the gas-phase ligand exchange MoO2(acac)2 + BH3 → MoH(O)2(acac) + BH2OC(CH3)(CHC(CH3)(O)), acac: acetylacetonate by PBE0-D3(BJ)//ωB97X-D3(BJ) (ωB97X-V for some structures) (remark: not checked against measurements) -> H(TS) − ΣH(isolated starting reactants) at 298 K for step 1 of 2 on the singlet path -28.4 kJ/mol